Simulation summary

ilmenite magnesium metastannate | r2SCAN+rVV10 (remark: doubtful: it includes the strain energy of another functional's geometry) | formation energy: -2.46 eV per atom
Ca2N (dicalcium nitride) [#166], (11-20) face, 8.9 Å thick | PBEsol | surface energy: 0.90 J/m²
Co3Ag(100) slab [#139], 3.7 Å thick | PW91 | net magnetic moment: 1.32 μB per atom
PdPtGeSi(100) slab [#31], 7.1 Å thick | PBE | work function: 4.72 eV